DFT results

LaFeGe3 in I4mm, (100) surface, 8.6 Å film
functional: PBEsol
D(E) averaged from about 0.2 eV below to about 0.2 eV above EF: 0.688 states/eV per atom
DOS spin polarization near EF: -38.00 %
maximum atom-resolved spin moment: 1.962 μ_B

SbSBr in Pnma, no. 62, Cl(Br), 1 of 8 replaced
functional: PBE+D3(BJ)
substitution energy E_sub: -0.1 eV